Calculated properties

| Compound | Symmetry | Case | Theory | Remark | Result |
|---|---|---|---|---|---|
| KSc2NbO6 | C2/m | - | r²SCAN | - | atomic volume 12.6 Å³ per atom |
| BaSrPt₂Pb₆ | #38 | - | r²SCAN | - | atomic volume 29.7 Å³ per atom |
| Pt₅NiPdSi₂ | #119 | - | AM05 | doubtful: it includes the strain energy of another functional's geometry | formation enthalpy -0.36 eV/atom |
| C9H5N | P-1 | at 1 GPa | r²SCAN+D3(BJ) | - | longest C–X distance (X = first-shell neighbor) 1.408 Å; change in cell volume -7.649 % |
| WSe₃O₁₂ | #5 | +2% strain applied along the [001] axis | PET-MAD-S 1.6 (machine-learned potential) | - | atomic volume 9.8 Å³ per atom |
| Cu₂Zn₃Ga₃ | #155 | - | DFT-LDA | - | formation enthalpy 0.00 eV/atom |
| Au₂CuAlTe₄ | #39 | - | PET-OMat-S (machine-learned potential) | - | atomic volume 29.3 Å³ per atom |
| TiZrCN | P4mm | - | HSE12s | - | calculated E_gap 0.00 eV |